Calculated properties

Crystal	Space group	Case	Method	Remark	Result
ilmenite-type CdGeO₃	-	mobile electrons	HSE06 with spin–orbit coupling	-	S (900 K, doping 1e+18 cm⁻³) -455 uV/K; S (900 K, doping 1e+19 cm⁻³) -262 uV/K; S (900 K, doping 1e+20 cm⁻³) -100 uV/K
Pb₅ZrTi₄O₁₅	Cmm2	mobile electrons	r2SCAN with spin–orbit coupling	-	S (900 K, doping 1e+18 cm⁻³) -697 uV/K; S (900 K, doping 1e+19 cm⁻³) -499 uV/K; S (900 K, doping 1e+20 cm⁻³) -300 uV/K; S (900 K, doping 1e+21 cm⁻³) -103 uV/K
Be₂(BO₃)(OH)·H₂O	P1	mobile electrons	HSE06 with spin–orbit coupling	-	S (900 K, doping 1e+18 cm⁻³) -557 uV/K; S (900 K, doping 1e+19 cm⁻³) -360 uV/K; S (900 K, doping 1e+20 cm⁻³) -175 uV/K
rock-salt HoP	-	positive charge carriers (holes)	HSE06	-	S (900 K, doping 1e+18 cm⁻³) -13 uV/K; S (900 K, doping 1e+19 cm⁻³) -13 uV/K; S (900 K, doping 1e+20 cm⁻³) -7 uV/K; S (900 K, doping 1e+21 cm⁻³) 39 uV/K
TiSnGeO₆	P-31c	positive charge carriers (holes)	HSE06 with spin–orbit coupling	-	S (900 K, doping 1e+18 cm⁻³) 834 uV/K; S (900 K, doping 1e+19 cm⁻³) 636 uV/K; S (900 K, doping 1e+20 cm⁻³) 438 uV/K; S (900 K, doping 1e+21 cm⁻³) 246 uV/K
Sr4CaTe5	I4/mmm	holes	r2SCAN with spin–orbit coupling	-	S (900 K, doping 1e+18 cm⁻³) 606 uV/K; S (900 K, doping 1e+19 cm⁻³) 408 uV/K; S (900 K, doping 1e+20 cm⁻³) 218 uV/K; S (900 K, doping 1e+21 cm⁻³) 81 uV/K
Mg3MoN4	C2/m	holes	HSE06 with spin–orbit coupling	-	S (900 K, doping 1e+18 cm⁻³) 647 uV/K; S (900 K, doping 1e+19 cm⁻³) 450 uV/K; S (900 K, doping 1e+20 cm⁻³) 257 uV/K; S (900 K, doping 1e+21 cm⁻³) 106 uV/K
Ca₃SeO₆	R-3	positive charge carriers (holes)	r2SCAN with spin–orbit coupling	-	S (900 K, doping 1e+18 cm⁻³) 857 uV/K; S (900 K, doping 1e+19 cm⁻³) 659 uV/K; S (900 K, doping 1e+20 cm⁻³) 460 uV/K; S (900 K, doping 1e+21 cm⁻³) 263 uV/K
Sc₂O₂S	P6₃/mmc	positive charge carriers (holes)	r2SCAN with spin–orbit coupling	-	S (900 K, doping 1e+18 cm⁻³) 724 uV/K; S (900 K, doping 1e+19 cm⁻³) 526 uV/K; S (900 K, doping 1e+20 cm⁻³) 328 uV/K; S (900 K, doping 1e+21 cm⁻³) 138 uV/K
Pb₂ZrTiO₆	Cm	mobile electrons	HSE06 with spin–orbit coupling	-	S (900 K, doping 1e+18 cm⁻³) -655 uV/K; S (900 K, doping 1e+19 cm⁻³) -457 uV/K; S (900 K, doping 1e+20 cm⁻³) -266 uV/K; S (900 K, doping 1e+21 cm⁻³) -110 uV/K
Hg2SnSe4	I-4	holes	r2SCAN with spin–orbit coupling	The undoped crystal's own electrons and holes change the coefficient by 10 μV/K or more up to 10¹⁸ per cm³ at 600 K and up to 10¹⁹ at 900 K, and the second set's often at heavier doping and lower temperature too. Those values, of which some even have their sign reversed, hang on the gap, and on giving electrons and holes the same relaxation time. r2SCAN usually makes a gap too narrow. HSE06 gives these bands a gap of 0.91 eV	S (900 K, doping 1e+18 cm⁻³) -109 uV/K; S (900 K, doping 1e+19 cm⁻³) 420 uV/K; S (900 K, doping 1e+20 cm⁻³) 300 uV/K; S (900 K, doping 1e+21 cm⁻³) 146 uV/K
SbO(PO₄)	C2/c	positive charge carriers (holes)	r2SCAN with spin–orbit coupling	-	S (900 K, doping 1e+18 cm⁻³) 862 uV/K; S (900 K, doping 1e+19 cm⁻³) 663 uV/K; S (900 K, doping 1e+20 cm⁻³) 465 uV/K; S (900 K, doping 1e+21 cm⁻³) 268 uV/K